Computed values

In2PbF4 (I4/mmm); LDA; hole eff. mass (directional harmonic avg.) 1.787 m_0; median ħω of optical transitions 4.074 eV; Voigt–Reuss–Hill shear modulus 17.45 GPa; Young's modulus (Voigt–Reuss–Hill average) 45.47 GPa; elastic stiffness c11 62.14 GPa
PbCd3Te4 (R3m), on the lattice of PbZn3Te4; SCAN+rVV10; hole eff. mass (directional harmonic avg.) 0.412 m_0